TcH3C2O2Cl2 in P-1; r2SCAN+rVV10; hydrostatic pressure coefficient of the energy gap -50.8 meV/GPa; calculated band-gap deformation potential dE_g/d ln V 0.68 eV; calculated volume deformation potential of the minimum direct band gap 0.69 eV; logarithmic derivative of the magnetic moment with respect to volume 0.14; bulk modulus (K) 13.5 GPa
Sr₄Bi₂O in I4/mmm; r2SCAN+rVV10; hydrostatic pressure coefficient of the energy gap -35.2 meV/GPa; calculated band-gap deformation potential dE_g/d ln V 1.53 eV; calculated volume deformation potential of the minimum direct band gap 1.42 eV; bulk modulus (K) 43.3 GPa